When interstitial Mg in monoclinic HfO2 (space group P21/c) is calculated with r2SCAN, the Bader charge on Mg for defect charge state q = +2 is 1.72 e.

We ran r²SCAN + defect scattering theory on interstitial Si in YSi (space group Cmcm) (remark: not checked against measurements) and found that its Δρ0,avg/c in the dilute limit is 50.9 μΩ cm per at.%, its dilute-limit defect resistivity per at.% for current along a is 85.3 μΩ cm per at.%, its Δρ0,b/c in the dilute limit is 55.6 μΩ cm per at.% and its c-axis residual resistivity per atomic percent in the dilute limit is 11.6 μΩ cm per at.%.

We ran HSE06-D3(BJ)//r²SCAN+rVV10 on the reaction Cl(g) + H* → HCl(g) (abstraction by a radical) at a surface Ge atom next to Ge on H-covered Si(001)-2×1 (2.36 nm² cell) (remark: not checked against measurements) and found that its reaction energy ΔE, separated reactants → separated products is -1.38 eV, its reaction energy from separated reactants to adsorbed products, before desorption is -1.64 eV and its energy required to desorb the gaseous product is 0.26 eV.

We ran optB88-vdW//rev-vdW-DF2 on the reaction SiH3F* → SiH3* + F* on Rh(111) (remark: the same calculation in rev-vdW-DF2 missed its lab check; it probably has a faster way to split; only an estimate, as no saddle converged; a reactant or product has no intact minimum) and found that its saddle-point energy with respect to the gaseous reactant is -0.24 eV.

We ran HISS on an O dangling bond (backed by three Hf) with added H near the interface of amorphous HfO2 on monolayer MoS2 (2.0 Å from interface 1 on the amorphous HfO2 side) (remark: one site in one model; shallow levels aren't counted; a lower structure may be missing) and found that its thermodynamically stable charge state over the entire 1L-MoS2 band gap is 0.00 e.

We ran ωB97M-V//ωB97X-D3(BJ) on the gas-phase dissociation SiH2(OtBu)⁺ → SiH2 + OtBu⁺ (rearranged) (remark: not checked against measurements) and found that its energy of dissociation at 0 K is 2.92 eV.

When electron-impact cracking of FeBr(CO)2 gas to FeBr(CO)⁺ + CO + 2e⁻ is calculated with ωB97M-V//ωB97X-D3(BJ) (remark: not checked against measurements; a ground state's spin is unsure), the 0 K thermochemical limit for the reaction is 8.77 eV.

We ran ωB97X-D3(BJ) on the gas-phase ligand-exchange reaction MoCl4 + BH3 → MoHCl3 + BH2Cl and found that its 298 K reaction entropy at 1 bar is 26.9 J/(mol K) and its zero-point energy correction to the reaction enthalpy is 1.2 kJ/mol.

When HBr-mediated Ga–As bond scission in the GaAs model cluster GaCl2(H2O)-AsH2 in water (via initial addition of the incoming ligand to the metal, 1 M etchant as a preformed complex, 3 added explicit waters) is calculated with ωB97M-V/C-PCM//B3LYP-D4 (remark: this method missed its lab check; includes the metal's uptake of water; the metal may hold too few waters), the relative Gibbs energy of the pre-reactive complex (25 °C, separated reactants as zero) is 10.4 kJ/mol, the Gibbs energy at 25 °C of the hydrogen-transfer transition state TS1 with respect to the infinitely separated reactants is 56.3 kJ/mol, the Gibbs energy of the first intermediate relative to the separated reactants (with the bond whole and no new group other than water on the metal, 25 °C) is 38.9 kJ/mol, the Gibbs energy of the Ga–Br bond-forming transition state (TS2) at 25 °C measured from the reactants at infinite separation is 34.0 kJ/mol, the Gibbs free energy of the second intermediate (bond intact, new non-water ligand on the metal) relative to the separated reactants at 25 °C is 29.7 kJ/mol and the Gibbs free energy of the product complex relative to the separated reactants at 25 °C is -25.3 kJ/mol.

We ran ωB97M-V/SMD//B3LYP-D4 on the second reaction intermediate for Si–N bond cleavage by HF in the silicon nitride cluster model Si(NHSiH3)F2-NHSiH3 in aqueous solution (3 further explicit waters, etchant at 1 mol/L, associative path; at this point: adduct) and found that its Wiberg bond index of the Si–N bond to the leaving group is 0.45, its IAO net charge q(Si) of the central atom is 1.94 e and its leaving N atom charge (IAO) is -0.95 e.

When Ti at the Σ13 (510)[001] symmetric tilt grain boundary in fcc Cu (substituting for Cu, 1.02 solute atoms per nm²) is calculated with LDA + Landauer transport (remark: the same calculation in r2SCAN missed its lab check on pure metals' clean boundaries; what a magnetic solute adds depends strongly on the functional; the functionals differ on the solute's moment; may not be converged; its magnetic state is unsure), the spin-up channel area-specific resistance is 0.491 fΩ m² and the spin-down resistance-area product is 0.491 fΩ m².

We ran optB88-vdW//rev-vdW-DF2 on (10-11)-oriented, nitrogen-terminated epsilon-phase TaN with an atomic carbon overlayer (surface cell area 1.12 nm²) (remark: not checked against measurements) and found that its mean reaction energy per adsorbate for forming the adlayer from CH4(g) and H2(g), at 0.9 nm⁻² is 1.68 eV and its mean reaction energy per adsorbate for forming the adlayer from CH4(g) and H2(g), at 3.6 nm⁻² is 1.80 eV.

When the isolated neutral Au–Au diatomic system (lowest electronic state found, relative to the separated-atom limit) is calculated with scalar-relativistic ωB97M-V (remark: not checked against measurements), the pair interaction energy at an interatomic distance of 1 Å is 361.0 eV, the pair interaction energy at an interatomic distance of 1.1 Å is 231.7 eV, the pair interaction energy at an interatomic distance of 1.2 Å is 150.0 eV, the pair interaction energy at an interatomic distance of 1.3 Å is 97.93 eV, the pair interaction energy at an interatomic distance of 1.4 Å is 63.18 eV and the pair interaction energy at an interatomic distance of 1.5 Å is 40.47 eV.

When the V_{Au}-Zr_{Au} complex in Au (in the lowest-energy configuration along its migration path) is calculated with RPBE (remark: the same calculation in PBEsol missed its lab check), the lowest principal value of the force dipole tensor (positive when it dilates the crystal) is -3.3 eV, the second-largest principal component of the elastic dipole tensor (positive if the defect expands the lattice) is -3.0 eV and the highest principal component of the elastic dipole tensor, P_max (positive for expansion of the host) is -3.0 eV.

When the formation of SiH2N(CH3)2* and H* from SiH3N(CH3)2* on the Ni/Si-terminated NiSi(111) slab with CH2CHCH2 preadsorbed at a surface density of 1.7 nm⁻² (surface cell area 1.16 nm²) is calculated with rev-vdW-DF2 (remark: this method missed its lab check on clean surfaces' barriers), the saddle-point energy with respect to the gaseous reactant is -0.87 eV.

We ran B3LYP-D4/C-PCM with no outer waters on the aqueous [Cu(C3H3NS)(H2O)5]²⁺ ion (octahedral, doublet, ligand bound by 1 ring N; ligand, in any protonation state: thiazole) and found that its bond length d(Cu–N) to the ligand's ring donor atom is 1.982 Å, its minimum Cu–O(H2O) bond distance is 2.027 Å and its d_max(Cu–OH2) is 2.329 Å.

When the As_{Si}-As_{Si} complex in α-quartz SiO2 (space group P3_221, No. 154) (charge +1, spin 1/2, about C1 symmetry, nucleus: O with 2 As at 1.68 to 2.00 Å, 2.0 Å from the atom with the most spin) is calculated with DD-PBE0 on HSE06 geometries (remark: this charge is never the stable one), the ¹⁷O hyperfine coupling (Axx + Ayy + Azz)/3 is -160 MHz, the anisotropic ¹⁷O hyperfine coupling constant b (A∥ = a + 2b) is -43.7 MHz, the ¹⁷O quadrupolar coupling constant CQ is -8.61 MHz and the spin-up minus spin-down electron count in the atom's Voronoi cell is 0.259 electrons.

When the reaction Al(iPr-amd)Cl2* → AlCl2* + iPr-amd* on Al-terminated θ-CuAl2(001) (iPr-amd: N,N'-diisopropylacetamidinate) is calculated with rev-vdW-DF2 (remark: this method puts whole depositions too far uphill), the energy of reaction with all species adsorbed separately is -0.09 eV.

When the reactant complex of the gas-phase reaction Hf(CH3)2Cp2 + HOSiH2OSiH2OH → Hf(OSiH2OSiH2OH)(CH3)Cp2 + CH4 (singlet; path: proton relay through the neighboring OH; second reactant: a molecular model of a pair of neighbouring silanols; surface modeled: silica) is calculated with PW6B95-D3(BJ)//ωB97X-D3(BJ) (remark: not checked against measurements), the relative enthalpy at 298 K (vs. separated reactants) is -32.8 kJ/mol.

We ran r2SCAN on an O atom (bonded to 4 In; 2.71 Å from the defect) at an O vacancy holding one H (charge +1; as H on metal; the missing O was bonded to 3 In; nearest metals In at 2.1 Å, In at 2.3 Å, In at 2.6 Å, In at 2.9 Å and In at 3.3 Å) in amorphous In-Ga-Zn oxide (In:Ga:Zn = 5:1:6) (remark: not checked against measurements; a learned potential made the glass; without the cell's charged background, about 0.2 eV higher per unit of positive charge; with the core hole its sign may differ) and found that its initial-state O 1s core-level shift (CLS) from the mean O binding energy in the defect-free film is 0.37 eV and its initial-state ΔBE(O 1s) vs. the same atom without the defect is 0.36 eV.

We ran rev-vdW-DF2 on Y/1H-NbS2 monolayer with one upper-face S monovacancy (one Y atom, no substrate) (remark: the same calculation in r2SCAN+rVV10 missed its lab check) and found that its saddle-point energy for permeation relative to the free atom is -3.43 eV, its ΔETS for passing through the sheet (ref. bulk Y) is 0.80 eV and its transition-state energy for passing through the sheet, relative to an adatom on the pristine sheet is 3.77 eV.

When an O atom (neighbours Ga at 2.05 Å (which has 6 O), In at 2.11 Å (6 O), In at 2.15 Å (3 O), In at 2.25 Å (5 O); 2.14 Å from the defect) at an O vacancy (charge 0; the missing O was bonded to 3 In and 1 Ga; nearest metals In at 1.7 Å, In at 2.2 Å, Ga at 2.2 Å, In at 2.3 Å and Ga at 3.5 Å) in amorphous InGaZnO4 is calculated with r2SCAN (remark: such values missed their lab check; a learned potential made the glass; it may ionize in a larger cell), the ¹⁷O quadrupolar coupling constant C_Q is 0.99 MHz and the electric field gradient asymmetry parameter is 0.30.

When the As_{N}-As_{N} complex in GaN (most favourable atomic arrangement for each defect charge) is calculated with r2SCAN (remark: not checked against measurements), the lowest principal elastic dipole moment at charge +2 and EF = Ev (positive sign: defect expands the lattice) is 25.0 eV, the intermediate principal value of the elastic dipole tensor (positive = expansive) for charge state +2, Fermi level at the VBM is 46.1 eV and the P_max(q = +2, EF = E_VBM), largest eigenvalue of the elastic dipole tensor (positive = expansion) is 49.6 eV.

When a Cl atom (in Cl3Hf; bonded to Hf; one of 3 alike) of reacted HfCl4 (split into Cl3Hf (on Si) and Cl (on Si)) on bare Si(111), with adatoms and rest atoms (2×2) (θ = 0.65 nm⁻²) is calculated with r²SCAN on r²SCAN+rVV10 geometries (remark: the real surface's full reconstruction is left out; other products may be lower), the atoms-in-molecules (AIM) charge on Cl in the ground state is -0.65 e, the Bader atomic charge q(Cl) in the core-hole final state, hole charge counted is 0.03 e, the Bader electron gain ΔN of the adsorbate in response to core ionization (overestimates the transferred charge) is 0.31 and the CLS_max − CLS_min for Cl 2p3/2 over like atoms (initial state) is 0.17 eV.